Calculated properties

Formula, Space group, System, Theory, Result, measured
In2NAs, P-4m2, -, PBEsol, elastic Debye temperature 247.6 K, -
ordered Cd0.5Zn0.5S, P-4m2, -2.4% biaxial strain in the (001) plane, RPBE, "energy relative to the unstrained cell 5.778 meV/atom; mean in-plane stress, positive in tension -1.616 GPa", -
Zn2STe, P3m1, +3% biaxial strain in the (0001) plane, HSE06@PBE, calculated band gap 1.09 eV, unstrained ZnS0.5Te0.5 (alloy): band gap 2.36 eV
AlBAs2, P-4m2, -, PET-OMAD-S (machine-learned potential), volume 18.0 Å³ per atom, -
Cu3Au-type PdCu3, -, -0.8% biaxial strain in the (001) plane, PBEsol, lowest optical phonon at the zone centre (negative if imaginary) 151.1 cm⁻¹; resistivity from phonons at 300 K (in the basal plane) 2.612 μΩ cm; resistivity from phonons at 300 K (along c) 2.683 μΩ cm; electron-phonon coupling constant λ 0.113; electrons' mean free path at 300 K 33.69 nm, -
YRu2Si2, I4/mmm, -, PBE, density of states within about 0.2 eV of the Fermi level 0.515 states/eV per atom, -
InN, F-43m, -, SevenNet-0 (machine-learned potential), shear modulus (Hill average) 49.02 GPa; Young's modulus (Hill average) 128.9 GPa; elastic constant C11 154.9 GPa; elastic constant C12 96.16 GPa; elastic constant C44 69.08 GPa; Poisson's ratio (Hill average) 0.314, -
copper (Cu), Fm-3m, +1.6% biaxial strain in the (001) plane, MACE-MPA-0 (machine-learned potential), "energy relative to the unstrained cell 1.643 meV/atom; mean in-plane stress, positive in tension 1.308 GPa", -
zinc-blende ZnS, F-43m, -3% uniaxial strain along [001], HSE06@PBE, calculated band gap 3.34 eV, "unstrained ZnS (sphalerite, F-43m): band gap 3.6 eV"
RuAl, P3m1, -, PW91, density of states within about 0.2 eV of the Fermi level 0.592 states/eV per atom; mean Fermi velocity 3.651 10⁵ m/s, -
Sc2InYN4, R-3m, -, LAK, calculated smallest direct gap 2.162 eV, -
ordered In0.25Sc0.25Al0.5N, R-3m, -, PET-OMAD-S (machine-learned potential), lowest optical phonon at the zone centre (negative if imaginary) 113.4 cm⁻¹; mean lattice thermal conductivity at 300 K 11.24 W/(m K); lattice thermal conductivity across the c axis at 300 K 12.82 W/(m K); lattice thermal conductivity along the c axis at 300 K 8.085 W/(m K); mean lattice thermal conductivity at 300 K with a single isotope of each element 11.25 W/(m K), -